Simulation summary

crystal & symmetry & system & functional & remark & result \\
\hline
tetragonal SrAuZn3 & I4mm, tetragonal & (100) facet, 8.5 Å thick film & r2SCAN+SOC & - & E_surf 0.89 J m⁻² \\
monoclinic Mg3Y2Lu2Co2 & P2/m, monoclinic & - & r2SCAN meta-GGA & - & cell volume per atom 23.1 Å3/atom \\
tetragonal Ba3Mg4Zn4 & I-42m, tetragonal & - & DFT (PBEsol) & - & average DOS within approximately ±0.4 eV of the Fermi level 0.822 states/eV per atom \\
orthorhombic KGaH2 & Cmcm, orthorhombic & (001) facet, 18.0 Å thick film & HISS & doubtful: the gap is so narrow that the bands may be crossed or inverted & calculated band-gap energy 0.06 eV \\
CsHgBrI2 & P21/m & (010) surface, 6.7 Å film & r2SCAN meta-GGA & - & avg. NN distance rNN 2.875 Å; film thickness t from the outermost nuclear positions 4.215 Å; minimum distance between any two atoms 2.589 Å \\
monoclinic V3Mo5N8 & P2/m, monoclinic & - & r2SCAN meta-GGA & - & lattice parameter along the a axis 4.852 Å; unit cell dimension b 2.803 Å; c lattice constant 11.11 Å \\
trigonal Sc3Ir2Ga3 & P31m, trigonal & - & vdW-DF-C09 & - & average DOS within approximately ±0.4 eV of the Fermi level 0.608 states/eV per atom \\
HfSnO4 & Cmmm & - & HSE06 hybrid DFT & - & calculated band-gap energy 4.15 eV \\